First-principles data

* HfO2 (Pca21), Ti on Hf's site next to interstitial H, charge -3, spin 1, about C1 symmetry: DD-PBE0 on HSE06 geometries (remark: the electron may be partly the host's own) spin population summed over all H atoms 0.02 electrons, spin population summed over all Hf atoms 0.08 electrons, spin population summed over all O atoms 0.23 electrons, spin population summed over all Ti atoms 1.67 electrons